Simulation summary

Y₃InSb₄O₁₆ [P2, no. 3] by a calculation of effective masses (r2SCAN on HSE06's structure, without spin-orbit coupling) -> distance from the holes' edge to the other spin's 0.00 eV
Zn₂P₂Se₆ [P3̄1c, no. 163] by a calculation of effective masses (r2SCAN on HSE06+D3's structure, without spin-orbit coupling) -> distance from the holes' edge to the other spin's 0.00 eV
GaSCl [Pnnm, no. 58] by r2SCAN+D4 -> distance from the holes' edge to the other spin's 0.00 eV
chalcopyrite ZnSiAs₂ [I4̄2d, no. 122] by a calculation of effective masses (r2SCAN on HSE06's structure, without spin-orbit coupling) -> distance from the holes' edge to the other spin's 0.00 eV, mean mass of the heavier carrier in r2SCAN 0.36 mₑ
In4GeSiS4 [P3m1] by a calculation of effective masses (r2SCAN on HSE06's structure, without spin-orbit coupling) -> distance from the holes' edge to the other spin's 0.00 eV, mean mass of the heavier carrier in r2SCAN 0.57 mₑ
SrCu₂GeSe₄ [Ama2, no. 40] by a calculation of effective masses (r2SCAN on HSE06's structure, without spin-orbit coupling) -> distance from the holes' edge to the other spin's 0.00 eV, mean mass of the heavier carrier in r2SCAN 1.08 mₑ
Mg₂ZnAs₂ [P3m1, no. 156] by a calculation of effective masses (r2SCAN on HSE06's structure, without spin-orbit coupling) -> distance from the holes' edge to the other spin's 0.00 eV, mean mass of the heavier carrier in r2SCAN 0.38 mₑ
BaCaSn₂O₆ [Pmc2₁, no. 26] by a calculation of effective masses (r2SCAN on HSE06's structure, without spin-orbit coupling) -> distance from the holes' edge to the other spin's 0.00 eV
In2GeSiO6 [C2] by a calculation of effective masses (r2SCAN on HSE06's structure, without spin-orbit coupling) -> distance from the holes' edge to the other spin's 0.00 eV
AgSbI4 [C2/m] by a calculation of effective masses (r2SCAN on HSE06+D3's structure, without spin-orbit coupling) -> distance from the holes' edge to the other spin's 0.00 eV
Ba₇HfSn₆O₂₁ [R3̄, no. 148] by a calculation of effective masses (r2SCAN on HSE06's structure, without spin-orbit coupling) -> distance from the holes' edge to the other spin's 0.00 eV
tetragonal AgI by r2SCAN+D4 -> distance from the holes' edge to the other spin's 0.00 eV
AlTe6I3 [R-3c] by r2SCAN+D4 -> distance from the holes' edge to the other spin's 0.00 eV
α-AgAlO₂ by a calculation of effective masses (r2SCAN on HSE06's structure, without spin-orbit coupling) -> distance from the holes' edge to the other spin's 0.00 eV
PbLa₂Se₄ [I4̄2d, no. 122] by a calculation of effective masses (r2SCAN on HSE06's structure, without spin-orbit coupling) -> distance from the holes' edge to the other spin's 0.00 eV, mean mass of the heavier carrier in r2SCAN 1.60 mₑ
Sb₃AsO₂S₄ [P1̄, no. 2] by r2SCAN+D4 -> distance from the holes' edge to the other spin's 0.00 eV